First-principles data

| compound | space group | method | remark | energy of mixing from CuTlSn2P4 and AgTlSn2P4 in the I-4 structure [meV/atom] |
|---|---|---|---|---|
| CuAgTl2Sn4P8 | No. 5 | HSE06+D3(BJ) | doubtful: it includes the strain energy of another functional's geometry | 4.436 |